Q: What does r2SCAN give for Th2Co15Br2 (P-3)?
A: The misfit strain for the best simple symmetry-preserving match to hexagonal BN(0001) is 1.6 %.